Simulation summary

crystal & space group & case & functional & result \\
\hline
triclinic Ni$_{16}$Si$_{8}$C & P$\bar{1}$ & spin polarisation off & r2SCAN meta-GGA & crystal density 7.38 g cm⁻³; cohesive energy 5.17 eV per atom; DOS at E$_{F}$ 0.456 per eV per atom \\
CaF2-type PtGa$_{2}$ & - & - & r2SCAN meta-GGA & crystal density 10.63 g cm⁻³; formation energy ΔE$_{cp}$ relative to the most competing phases -44 meV atom⁻¹; cohesive energy 4.42 eV per atom; DOS at E$_{F}$ 0.36 per eV per atom \\
rhombohedral CsNdTeSe & R3m & - & r2SCAN meta-GGA & crystal density 5.24 g cm⁻³; formation energy ΔE$_{cp}$ relative to the most competing phases 13 meV atom⁻¹ \\
orthorhombic Na$_{2}$B$_{4}$N$_{5}$H & Pnma & - & DFT (PBEsol) & crystal density 2.01 g cm⁻³ \\